{"formula": "Sc3RhO6", "sg": "R-3", "case": "gap: HSE06, wavelength: 589, thickness: 500", "xc": "an independent-particle absorption spectrum with spin-orbit coupling (PBE, with HSE06's shift)", "calculated height of the onset of absorption above the band gap with spin-orbit coupling [eV]": 0.12, "spread of the onset of absorption between polarisations with spin-orbit coupling [eV]": 0.03, "absorption coefficient at 589 nm with spin-orbit coupling [per μm]": 0.00, "limiting solar efficiency of a film 500 nm thick with spin-orbit coupling [%]": 0.0, "refractive index at 589 nm with spin-orbit coupling": 2.24, "birefringence at 589 nm with spin-orbit coupling": 0.012}
{"formula": "ZrMg2I6", "sg": "P3m1, trigonal", "case": "gap: HSE06, wavelength: 589, thickness: 500", "xc": "an independent-particle absorption spectrum with spin-orbit coupling (PBE, with HSE06's shift)", "calculated height of the onset of absorption above the band gap with spin-orbit coupling [eV]": 0.00, "spread of the onset of absorption between polarisations with spin-orbit coupling [eV]": 0.89, "absorption coefficient at 589 nm with spin-orbit coupling [per μm]": 19.16, "limiting solar efficiency of a film 500 nm thick with spin-orbit coupling [%]": 32.4, "refractive index at 589 nm with spin-orbit coupling": 1.87, "birefringence at 589 nm with spin-orbit coupling": 0.852}
{"formula": "BiRhZr", "sg": "F-43m, cubic", "case": "gap: HSE06, wavelength: 589, thickness: 500", "xc": "an independent-particle absorption spectrum with spin-orbit coupling (PBE, with HSE06's shift)", "calculated height of the onset of absorption above the band gap with spin-orbit coupling [eV]": 0.51, "spread of the onset of absorption between polarisations with spin-orbit coupling [eV]": 0.00, "absorption coefficient at 589 nm with spin-orbit coupling [per μm]": 9.18, "limiting solar efficiency of a film 500 nm thick with spin-orbit coupling [%]": 17.6, "refractive index at 589 nm with spin-orbit coupling": 5.31, "birefringence at 589 nm with spin-orbit coupling": 0.000}
{"formula": "Pb2OF2", "sg": "Pnma, orthorhombic", "case": "gap: HSE06, wavelength: 589, thickness: 500", "xc": "an independent-particle absorption spectrum with spin-orbit coupling (PBE, with HSE06's shift)", "calculated height of the onset of absorption above the band gap with spin-orbit coupling [eV]": 0.03, "spread of the onset of absorption between polarisations with spin-orbit coupling [eV]": 0.67, "absorption coefficient at 589 nm with spin-orbit coupling [per μm]": 0.00, "limiting solar efficiency of a film 500 nm thick with spin-orbit coupling [%]": 0.4, "refractive index at 589 nm with spin-orbit coupling": 2.20, "birefringence at 589 nm with spin-orbit coupling": 0.107}
{"formula": "TlSe-type thallium indium disulfide", "case": "gap: HSE06, wavelength: 589, thickness: 500", "xc": "an independent-particle absorption spectrum with spin-orbit coupling (PBE, with HSE06's shift)", "calculated height of the onset of absorption above the band gap with spin-orbit coupling [eV]": 1.11, "spread of the onset of absorption between polarisations with spin-orbit coupling [eV]": 0.54, "absorption coefficient at 589 nm with spin-orbit coupling [per μm]": 0.32, "limiting solar efficiency of a film 500 nm thick with spin-orbit coupling [%]": 9.2, "refractive index at 589 nm with spin-orbit coupling": 3.11, "birefringence at 589 nm with spin-orbit coupling": 0.078}